Calculated properties

crystal, case, method, remark, "free-surface segregation energy of an interstitial solute in bulk ruthenium (Ru), solute at its post-cleavage position without relocation (negative if favourable) [eV]"
O-doped (11-23)[1-100] symmetric tilt GB in hcp Ru, one solute atom per 0.83 nm², DFT (r2SCAN), not checked against measurements; the host has moments that may be an artifact, -4.27